DFT results

Q: What does rVV10 give for Mo₂SnWS₈ in P-6m2, hexagonal?
A: The elastic constant C33 is 53.71 GPa, the elastic constant C44 is 2.50 GPa and the Poisson's ratio (Hill average) is 0.326.

Task: estimate the HSE06+D3 result for H3SBr in R3m (+3% uniaxial strain along [1-100], other dimensions held).
Answer: calculated band gap 5.66 eV

Task: estimate the HSE06 result for AlAuNb₄C₂ in P-6m2, hexagonal.
Answer: calculated band gap 0.00 eV

Q: What does r2SCAN give for ordered Mg₀.₅Zn₀.₅S₀.₇₅Te₀.₂₅ in Amm2, orthorhombic (under uniaxial strain of -1.2% in the [010] direction)?
A: The longest distance from Zn to its first shell of neighbours is 2.580 Å and the mean transverse strain is 0.376 %.